DFT results

SnPt2Te6 in P-3m1, -0.8% strain applied along the [0001] axis by PBE+D3(BJ) → D(E) averaged from about 0.2 eV below to about 0.2 eV above EF 0.446 states/eV per atom, strain energy 0.226 meV per atom, stress along the uniaxial loading direction (positive for tension) -0.439 GPa
TiTaW6 in Pmmm, under biaxial strain of +1.6% in the (001) plane by GGA-PBEsol → D(E) averaged from about 0.2 eV below to about 0.2 eV above EF 0.511 states/eV per atom, strain energy 11.77 meV per atom, average in-plane normal stress (+ tensile, − compressive) 7.572 GPa